Computed values

Within r2SCAN, the (11-20) face of PTeY2 [P63/mmc, hexagonal] (6.1 Å thick) is found to have an average nearest-neighbour interatomic distance of 2.803 angstrom, a distance between the top and bottom atomic planes of the slab of 4.628 angstrom and a minimum interatomic distance of 2.700 angstrom.